Calculated properties

| compound | space group | method | remark | result |
|---|---|---|---|---|
| NiO2F | C2221 | DFT-PBEsol | without LO-TO splitting | highest-frequency Γ mode without LO–TO splitting 1076 1/cm |
| Mo$_{3}$VN$_{4}$ | P$\bar{6}$m2 | DFT-r2SCAN | - | atomic volume 10 Å³/atom |